DFT results

crystal  space group  theory  remark  result
Pt2Cm5O12  C2/m  r2SCAN  -  Pt 5d projected DOS at the Fermi level (states/eV per Pt atom) 0.74; Cm 6d PDOS at EF (states/eV/Cm atom) 0.037; Cm 5f PDOS at EF (states/eV/Cm atom) 0.61; O 2p projected DOS at the Fermi level (states/eV per O atom) 0.32
tetragonal RuNiCa2Ge2  P-4m2  r2SCAN  -  reflectivity at 450 nm 40 %; reflectivity at 550 nm 45 %; reflectivity at 633 nm 50 %; reflectivity at 650 nm 51 %
monoclinic Ni2SmB2  C2/c  r2SCAN  -  elastic stiffness C44 81.4 GPa; elastic stiffness C55 83.1 GPa; elastic stiffness C66 61.7 GPa; elastic stiffness C15 0.1 GPa; elastic stiffness C25 -16.0 GPa; elastic stiffness C35 9.5 GPa
tetragonal RuNb  -  r2SCAN  -  Nb 4d projected DOS at the Fermi level (states/eV per Nb atom) 1.27; Ru 4d projected DOS at the Fermi level (states/eV per Ru atom) 0.87
hexagonal GaNiTi  P-62m  r2SCAN  -  colour parameter L* 80; a* value 1; b* coordinate in CIELAB colour space 1; chroma C* 1
orthorhombic PdNi  Pmma  r2SCAN  -  magnetic polarization J 0.53 T; DOS spin polarization at EF -76 %
trigonal ThNaRbBr6  P-31c  r2SCAN+rVV10  -  VBM-referenced center of mass of the occupied Br 4p partial DOS -0.82 eV
monoclinic Cd2Na4Si3O10  C2/c  r2SCAN  -  4d orbital population per Cd atom (occupied states) 9.9; VBM-referenced center of mass of the occupied Cd 4d partial DOS -6.10 eV; 3p orbital population per Si atom (occupied states) 0.9; VBM-referenced center of mass of the occupied Si 3p partial DOS -3.87 eV; 2p orbital population per O atom (occupied states) 5.2; VBM-referenced center of mass of the occupied O 2p partial DOS -2.25 eV
hexagonal Ga2Cu3Ca  P6/mmm  r2SCAN  -  ħω_p (intraband, unscreened) 5.73 eV; minimum unscreened plasma energy over polarizations 5.03 eV; ħω of the lowest plasmon 13.54 eV; −ε′/ε″ (633 nm) 0.40; total solar absorptance of an opaque surface 31 %; visible transmittance T_vis at a film thickness of 10 nm 31 %
triclinic BiInMg3  P-1  r2SCAN+rVV10  -  In 5s projected DOS at the Fermi level (states/eV per In atom) 0.090; In 5p projected DOS at the Fermi level (states/eV per In atom) 0.58; Bi 6s projected DOS at the Fermi level (states/eV per Bi atom) 0.031; Bi 6p projected DOS at the Fermi level (states/eV per Bi atom) 0.41
monoclinic MgBi4O9  P2/c  r2SCAN  -  elastic stiffness C44 39.6 GPa; elastic stiffness C55 53.1 GPa; elastic stiffness C66 41.5 GPa; elastic stiffness C15 -18.4 GPa; elastic stiffness C25 -9.9 GPa; elastic stiffness C35 -20.6 GPa
cubic Cu3Ge  Fm-3m  r2SCAN  elastically unstable  elastic stiffness C11 136 GPa; elastic stiffness C12 142 GPa; elastic stiffness C44 81.6 GPa